First-principles data

Q: What does rev-vdW-DF2 on r²SCAN+rVV10 geometries give for one S atom on free-standing monolayer 1H-WSe2 with two Se vacancies, one in each face and as close as they can be (remark: r2SCAN+rVV10 missed the one such barrier measured; bonds of the sheet break open; partly strain, at r2SCAN+rVV10's lattice constant)?
A: The energy relative to the free atom (at the transition state for passing through) is -3.67 eV and the energy relative to an adatom on the pristine sheet (at the transition state for passing through) is -1.89 eV.